Computed values

zircon-type ScPO4 (space group I41/amd, tetragonal) was studied in r2SCAN+rVV10, where its bulk modulus B0 equals 178 GPa.
Ti4In2CN (space group P-3m1) was studied in PBEsol, where its bulk modulus B0 equals 144 GPa.
Within r²SCAN, alpha-SnTe is found to have a bulk modulus B0 of 31 GPa. In experiments on SnTe (NaCl type, Fm-3m), the bulk modulus is 42 GPa (mean cation polyhedral modulus, equals crystal's by symmetry).
PdPt3S4 (space group P42/m) was studied in r²SCAN, where its bulk modulus B0 equals 155 GPa.
Pb3Sb4O9 (space group R3c, rhombohedral) was studied in r²SCAN, where its bulk modulus B0 equals 25 GPa.
Sc2Si2O7 (space group P43212, tetragonal) was studied in r2SCAN+rVV10, where its bulk modulus B0 equals 186 GPa.
Lu5Ir3 (space group P63/mcm, hexagonal) was studied in r²SCAN, where its bulk modulus B0 equals 105 GPa.
Mg4NiPt (space group I422, tetragonal) was studied in r²SCAN, where its bulk modulus B0 equals 74 GPa.
Within r²SCAN, ordered CoFe2Te0.75Se2.25 (space group Pm, monoclinic) is found to have a bulk modulus B0 of 18 GPa.
Sc2Se3 (space group Fddd, orthorhombic) was studied in r²SCAN, where its bulk modulus B0 equals 52 GPa.
Within r²SCAN, HfTaCo (space group P4/mbm, tetragonal) is found to have a bulk modulus B0 of 184 GPa.
Within r²SCAN, Al2SnS4 (space group I4, tetragonal) is found to have a bulk modulus B0 of 27 GPa.